Simulation summary

r²SCAN+rVV10 gives the reaction FC6H4NH2 → C6H5FN* + H* (by N-H scission, opening one of the surface's Si-O bonds) on model SiOCH: methylated a-SiO₂, 2.8 Si-CH₃ nm⁻², 1.4 OH nm⁻² (1.45 nm² of surface per supercell) (remark: this method missed its lab check on barriers; one patch of a glass that a learned potential made; the slab may have a lower form) an activation barrier (from the adsorbed state) of 1.49 eV and a transition-state energy (relative to the separated reactants) of 0.55 eV.
HSE06-D3(BJ)//r²SCAN+rVV10 predicts that the reaction Cl* + H* → HCl(g) (recombinative desorption) at the two atoms of the upper terrace's last dimer (Si-Cl and Si-H) on otherwise clean silicon (001) surface with (2×1) terraces separated by rebonded SB steps (slab model with a 4.73 nm² lateral cell) (remark: r2SCAN+rVV10 missed its lab check on barriers; a lower path may exist; no saddle was found; other bonds change too; the steps were kept buckled, though a level form with spins is lower in some methods) has an activation barrier of 2.78 eV and an overall barrier (largest rise from any state to a later one, desorption included) of 2.78 eV.
r²SCAN+rVV10 predicts that the reaction SiCl2(g) + Cl* → SiCl3* (insertion in a surface bond) at a surface Ge atom on chlorine-terminated Ge(110) surface (slab model with a 1.36 nm² lateral cell) (remark: not checked against measurements; includes the strain of a crowded layer) has an activation barrier (from the adsorbed state) of 0.47 eV, a transition-state energy (relative to the separated reactants) of 0.07 eV, a reverse barrier of 1.86 eV and an overall barrier (largest rise from any state to a later one) of 0.47 eV.
ωB97M-V//r²SCAN+rVV10 predicts that the reaction BCl3 → BCl2* + Cl* (with further changes of bonds, opening one of the surface's Si-Ge bonds) on Si₀.₅Ge₀.₅(100)-(2×1):Cl (1 Cl per dimer atom) (1.22 nm² of surface per supercell) (remark: r2SCAN+rVV10 missed its lab check on barriers; one random arrangement of the alloy) has an activation barrier (from the adsorbed state) of 1.79 eV and a transition-state energy (relative to the separated reactants) of 1.50 eV.
HSE06-D3(BJ)//r²SCAN+rVV10 gives the reaction MoO2Br* + H2 → MoHO2* + HBr on β-Si3N4(0001) with 6.0 OH and 6.0 NH per nm², carrying the product of O-H* + MoO2Br2 → O-MoO2Br* + HBr (1.50 nm² of surface per supercell) (remark: not checked against measurements; the reference surface relaxed to a lower form; the slab has a lower form) an activation barrier (from the adsorbed state) of 1.38 eV, a transition-state energy (relative to the separated reactants) of 1.28 eV, a reaction energy (from the separated reactants to the adsorbed products) of 0.99 eV, a reaction energy (from the separated reactants to the separated products) of 1.35 eV and a desorption energy of the gaseous product of 0.36 eV.
optB88-vdW//r²SCAN+rVV10 predicts that the reaction triazole → C2H3N3* (with its ring open; triazole = 1,2,4-triazole) on bare Mo(110) surface (1.12 nm² of surface per supercell) (remark: r2SCAN+rVV10 missed its lab check on barriers) has an activation barrier (from the adsorbed state) of 0.28 eV and a transition-state energy (relative to the separated reactants) of -1.76 eV.
rev-vdW-DF2//r²SCAN+rVV10 gives the reaction O-AlMe2* + H2O → O-AlMe(OH)* + CH4 (co-reactant's ligand exchange; following O-H* + AlMe3 → O-AlMe2* + CH4; the grafted Al is bonded to one O and one OH of the surface) on hydroxylated α-Al₂O₃(0001) surface (15.3 bridging OH nm⁻²) (slab model with a 1.37 nm² lateral cell) (remark: r2SCAN+rVV10 missed its lab check on barriers) an activation barrier (from the adsorbed state) of 0.58 eV, a transition-state energy (relative to the separated reactants) of -0.08 eV and a reverse barrier (from the adsorbed products) of 1.61 eV.
HSE06-D3(BJ)//r²SCAN+rVV10 predicts that the ligand transfer F* + SiCl4 → Cl* + SiFCl3, which hands Cl to a top Hf atom (originally bonded to 5 F and 1 O) on amorphous HfO₂ with 6.7×10¹⁴ F atoms/cm² (periodic surface cell, 1.19 nm² in area) (remark: r2SCAN+rVV10 missed its lab check on barriers; one patch of a glass that a learned potential made; the surface is metastable, as it has a lower form) has an activation barrier (from the adsorbed state) of 0.86 eV, a transition-state energy (relative to the separated reactants) of 0.12 eV, a reverse barrier (from the adsorbed products) of 0.78 eV and an overall barrier (largest rise from any state to a later one, desorption included) of 0.86 eV.